DFT results

crystal	symmetry	theory	result
LiBeH<sub>3</sub>	P-1, No. 2	r2SCAN + SOC	SOC-induced valence-band spin splitting 0.00 meV; valence-band spin-splitting coefficient α 0.00 eV Å; spin splitting of the conduction band 0.00 meV; spin-splitting coefficient α<sub>CB</sub> 0.00 eV Å
TaRh2Cu	Fm-3m	r²SCAN	Ta 5d electron count per atom (filled states) 3.7; band center ε_5d − E<sub>F</sub> of occupied Ta states -3.74 eV; Rh 4d electron count per atom (filled states) 8.3; band center ε_4d − E<sub>F</sub> of occupied Rh states -3.42 eV; Cu 3d electron count per atom (filled states) 9.7; band center ε_3d − E<sub>F</sub> of occupied Cu states -2.74 eV
Co3CeB2	P6/mmm, No. 191	r²SCAN	unscreened Drude ħω_p 2.92 eV; lowest plasmon frequency 13.72 eV; solar absorptance α<sub>s</sub> (opaque) 43 %; luminous transmittance of a 10 nm thick film 17 %; average imaginary part of the interband relative permittivity (800–2500 nm) 34
TbNiGa	Pnma, No. 62	r²SCAN	modulus of rigidity 25.8 GPa; E 71.1 GPa; Poisson ratio 0.38; ρ 8.95 g/cm³; bulk modulus under hydrostatic loading 96.7 GPa; universal elastic anisotropy index 1.7
RbTl<sub>2</sub>CuCl<sub>5</sub>	I422, No. 97	r2SCAN+U+rVV10	mean net atomic charge of Rb from Bader analysis 0.88 e; mean net atomic charge of Tl from Bader analysis 0.76 e; mean net atomic charge of Cu from Bader analysis 0.94 e; mean net atomic charge of Cl from Bader analysis -0.67 e
MgSnF<sub>4</sub>	P-1, No. 2	r²SCAN	mean net atomic charge of Mg from Bader analysis 1.80 e; mean net atomic charge of Sn from Bader analysis 1.62 e; mean net atomic charge of F from Bader analysis -0.85 e
BiCmO<sub>2</sub>Cl<sub>2</sub>	P4mm, No. 99	r²SCAN	effective mass of electrons 0.34 m₀
C12H18N2O4	P-1	r2SCAN+rVV10	N 2p electron count per atom (filled states) 3.5; occupied N 2p band centre relative to the VBM -5.83 eV
TiWCr	I4mm	r²SCAN	average imaginary part of the interband relative permittivity (800–2500 nm) 31
Sr<sub>3</sub>Fe<sub>2</sub>HfO<sub>9</sub>	P-3m1, No. 164	r2SCAN+U	electronic density of states N(E<sub>F</sub>) with SO coupling 0.06 per eV per atom
UO<sub>2</sub>(O<sub>2</sub>)·4H<sub>2</sub>O	C2/c, No. 15	r2SCAN+rVV10	K/G 2.16; longitudinal speed of sound 3.40 km s⁻¹; shear-wave speed c<sub>s</sub> 1.82 km s⁻¹; Debye sound velocity v<sub>D</sub> 2.03 km s⁻¹; Debye temperature θ<sub>D</sub> 287 K; minimum phonon thermal conductivity 0.88 W/m-K
LaIr<sub>2</sub>B<sub>2</sub>N	I4/mmm, No. 139	r²SCAN	V/N 12.8 Å³ per atom
Na<sub>2</sub>SrMg(PO<sub>4</sub>)<sub>2</sub>	C2/c, No. 15	r²SCAN	E<sub>hull</sub> 0.0 meV per atom; cohesive energy of the solid 5.32 eV/atom; ρ 3.57 g/cm³
Mg<sub>3</sub>Ag<sub>4</sub>Ga<sub>2</sub>	C2/m, No. 12	r²SCAN	imaginary part of the interband dielectric function at 3 eV 10; imaginary part of the interband dielectric function at 5 eV 2.4
Hf<sub>2</sub>Pt<sub>9</sub>Ge	P4/mmm, No. 123	r²SCAN	Ge NQCC (absolute value) 1.45 MHz; highest Ge NQR frequency 0.242 MHz
SrSn2Ge2	P-3m1	r²SCAN	imaginary part of the interband dielectric function at 3 eV 18; imaginary part of the interband dielectric function at 5 eV 8.0